DFT results

CuGaAsCl in I212121 (at 8 GPa) was studied in PBE, where its mh* (harmonic average over directions) equals 0.427 m0.
rutile TiO₂ (-3% (001) biaxial strain) was studied in PBE, where its mh* (harmonic average over directions) equals 1.855 m0, its strain energy per atom equals 21.73 meV per atom and its average in-plane stress (tensile positive) equals -11.19 GPa. As measured, unstrained TiO2 (anatase, I41/amd) has a hole mass of 0.8 m_e.
Within PW91, ScGaAl2N4 in P3m1 is found to have a mh* (harmonic average over directions) of 0.865 m0.
Mo4Se7Te in Cm (-1% uniaxial strain along [001]) was studied in rev-vdW-DF2, where its mh* (harmonic average over directions) equals 1.154 m0, its strain energy per atom equals 1.109 meV per atom and its uniaxial tensile stress (negative in compression) equals -1.608 GPa.
Within LDA, Cs4SnTeS3 in Cc (remark: doubtful) is found to have a mh* (harmonic average over directions) of 2.037 m0.
Mg3Zn3W2N8 in Pm (+3% biaxial strain in the (001) plane) was studied in PBEsol, where its mh* (harmonic average over directions) equals 1.302 m0, its strain energy per atom equals 15.27 meV per atom and its average in-plane stress (tensile positive) equals 6.549 GPa.
Within PBEsol, KBiO₂ in P4mm (remark: doubtful) is found to have a mh* (harmonic average over directions) of 1.354 m0.
Within PBE, an isolated sheet of SbNbC₂ (in-plane uniaxial ε = +2.4%, ⊥ shortest lattice translation, other dimensions kept constant) is found to have a mh* (harmonic average over directions) of 0.689 m0.
Within GFN1-xTB (tight binding), 2H-SiC in P63mc (+2.4% biaxial strain in the (10-10) plane) is found to have a mh* (harmonic average over directions) of 1.012 m0, a strain energy per atom of 18.01 meV per atom and an average in-plane stress (tensile positive) of 10.30 GPa. In the lab, unstrained SiC (alpha, wurtzite, P63mc) shows a hole mass of 1 m_e (300 K).
Ba₃ZrHf₂O₉ in P4/mmm was studied in r2SCAN (remark: doubtful), where its mh* (harmonic average over directions) equals 1.786 m0.
Mg4CdHgO6 in P2/m was studied in PBEsol (remark: doubtful), where its mh* (harmonic average over directions) equals 1.053 m0.
Sn₂AlTaO₆ in P4/mmm was studied in mBJ, where its mh* (harmonic average over directions) equals 0.489 m0.
LaYAl₂O₆ in R32 (ε_biax = +2.4% in the (0001) plane, all other strains zero) was studied in PBEsol, where its mh* (harmonic average over directions) equals 0.956 m0, its strain energy per atom equals 17.66 meV per atom and its average in-plane stress (tensile positive) equals 11.13 GPa.
Sn3GeO8 in C2/m was studied in MS2, where its mh* (harmonic average over directions) equals 1.450 m0.
ordered AlSe₀.₆₂₅S₀.₃₇₅ in P3m1 (same cell size and shape as Ga₈Se₅S₃) was studied in PBE+D3, where its mh* (harmonic average over directions) equals 0.472 m0.
Within PBEsol, AlInO3 in R-3c is found to have a mh* (harmonic average over directions) of 1.713 m0.